Within DFT-PBEsol, a (112̄0)-oriented surface of rhombohedral ordered Ga₀.₄Al₀.₆As₀.₈Sb₀.₂ (space group R3m) (4.1-Å-thick slab) is found to have a mean distance to the nearest neighbour of 2.426 Å, a distance between the film's outermost nuclei of 3.045 Å and a shortest distance between two atoms of 2.393 Å.
Within DFT-PBEsol, a neutral Ga vacancy in trigonal ordered CuIn₀.₅Ga₀.₅O₂ (space group P3̄m1) (32-site supercell) is found to have a mean outward shift of the defect site's first shell of neighbours of 0.200 Å and a largest shift of a host atom of 0.230 Å.
A neutral Co vacancy (site 1 of 2) in Co3NiSi8 (space group Pmmm) (24-atom cell, from the pure elements) was studied in RPBE (remark: doubtful: it includes the strain energy of another functional's geometry), where its formation energy equals 2.25 eV.
Within DFT (LDA), an isolated sheet of monoclinic germanium phosphide (space group C2/m) (2 ML) is found to have an electron affinity of 4.26 eV.
monoclinic AlGaInP₃ (space group Cm) was studied in DFT-PBEsol, where its lowest optical phonon at the zone centre (negative if imaginary) equals 79.92 cm⁻¹.
Within PET-OMat-S (machine-learned potential), the (110) surface of AuIn2 (space group Fm-3m) (4.6 Å film) is found to have a surface energy of 0.50 J/m2.
A (100)-oriented surface of monoclinic NiCoFe (space group C2/m) (18.1-Å-thick slab) was studied in DFT-PBEsol, where its work function equals 5.11 eV.
LiSbSe2 (space group P21/m) was studied in DFT-PBE, where its volume equals 24.8 Å³/atom.
Within vdW-DF-C09, a (100)-oriented surface of triclinic Fe₂BaP₂O₈ (space group P1̄) (4.0-Å-thick slab) is found to have an ionization potential of 4.82 eV.
Within DFT (LDA), a (110)-oriented surface of B2 ScMg (space group Pm3̄m) (10.1-Å-thick slab) is found to have a surface energy of 1.15 J/m2.
Within DFT (LDA), a substitutional N impurity at the C site (site 2 of 2) in 4H-silicon carbide (on 1 of 16 sublattice sites) (remark: doubtful) is found to have a net spin moment of the cell of 0.187 μB and a largest spin moment on one atom of 0.013 μB.
An isolated sheet of trigonal NbSeTe (space group P3̄m1) (3 ML) was studied in PBE+D3(BJ), where its cleavage energy equals 0.62 J/m2.
A (010)-oriented surface of monoclinic ordered TiSi₀.₅Ge₀.₅ (space group C2/m) (3.7-Å-thick slab) was studied in DFT (r2SCAN), where its work function equals 3.86 eV.
Within PBE+D3(BJ), an isolated sheet of 1T-hafnium disulfide (thickness 1 layer) is found to have an electron affinity of 5.14 eV.
Within rSCAN, monoclinic WHfO₄ (space group P2₁) is found to have a theoretical band gap of 0.00 eV.
The (001) surface of marcasite FeS2 (space group Pnnm) (5.1 Å film) was studied in DFT-PBE (remark: doubtful), where its surface energy equals 1.31 J/m2.